Calculated properties

r²SCAN+rVV10 run on CoCp2 adsorbed on bare Cu(111), adsorbed without dissociation, 1.14/nm² finished: smallest interatomic distance between non-bonded adsorbate C and surface Cu atoms = 2.83 Å, maximum change in Co–C bond length upon adsorption = -0.056 Å, largest Δd(C-C) on adsorption = 0.019 Å